Computed values

GeIrMn2 (P4/mmm) was studied in MS-B86bl, where its magnetic moment equals 1.7 μ_B/atom.
Ti4Al (I4/m) (on the lattice of Zr4Al) was studied in PBEsol+SOC, where its magnetic moment equals 0.2 μ_B/atom.
Within LDA, CsCl-type MnNi (uniaxial [110] strain of +1.6%, laterally clamped) is found to have a magnetic moment of 2.2 μ_B/atom.
Within optB88-vdW, Mn5Si (R32) (remark: doubtful: the cell isn't fully relaxed) is found to have a magnetic moment of 0.3 μ_B/atom.
Within GGA-PBEsol, Al2EuNiZn (Fmm2) is found to have a magnetic moment of 1.4 μ_B/atom.
L12 AlNi3 was studied in WC (remark: doubtful: the smearing may have much effect on the result), where its magnetic moment equals 0.2 μ_B/atom. Measurements on it find a saturation moment per atom of 0.0563 μB (magnetization measurement).
CuPd5Ti2 (I4/mmm) (ε_biax = -3.6% in the (001) plane, all other strains zero) was studied in r²SCAN (remark: doubtful: two programs disagree under PBEsol), where its magnetic moment equals 0.1 μ_B/atom.
Within r²SCAN+D3(BJ), GdHBr2 (P63/mmc) (on the lattice of ErHBr2) is found to have a magnetic moment of 1.8 μ_B/atom.